First-principles data

* hafnium [P63/mmc], migration of the N interstitial, highest-energy TS for 3D migration, N neighbors: 3 Hf: r2SCAN meta-GGA vibrational quantum of N for the lower of two modes orthogonal to the reaction coordinate (rigid host) 71 meV, higher N vibrational frequency ħω normal to the jump path in a rigid host lattice 89 meV
* copper [Fm-3m], vacancy-trapped nitrogen, N adjacent to 5 Cu: r2SCAN meta-GGA lowest of the three local vibrational mode energies of N (host atoms fixed) 36 meV, intermediate ħω of the three localized N modes in a rigid host lattice 70 meV, ħω_max of the three N modes (fixed host) 70 meV